DFT results

| compound | symmetry | case | theory | remark | core-level Sc 2p binding-energy shift (relative to the same site in the perfect crystal) [eV] | core-level Sc 2p binding-energy shift (relative to the mean over Sc's sites in the perfect crystal) [eV] | initial-state part of the Sc 2p shift (relative to the same site in the perfect crystal) [eV] | final-state (screening) part of the Sc 2p shift (relative to the same site in the perfect crystal) [eV] |
|---|---|---|---|---|---|---|---|---|
| cubic Sc2O3 | Ia-3, no. 206 | H at an interstitial site, charge +1, atom: Sc with 6 O at 2.01 to 2.43 Å, 3.4 Å from the defect | r2SCAN ΔSCF | such values missed their lab check, which had only other elements | 0.45 | 0.43 | 0.45 | 0.00 |